## non-crystalline InGaZnO4, Zn atom (bonded to 4 O at 1.93 to 1.96 Å), quenched, defect-free, sample ID 5
LAK on r2SCAN geometries results
remark: such values missed their lab check; a learned potential made the glass
⁶⁷Zn quadrupolar coupling constant C_Q: -13.5 MHz